DFT results

Calculations on a (112̄0) slab of VGaO₂ (thickness ≈ 8 Å, indices referred to the ordered cell, In substituted for the outermost Ga) with LDA+U (remark: doubtful: the cells may be in different spin or electronic states, so their differences needn't come from the stated change) yield a WF of 4.22 eV.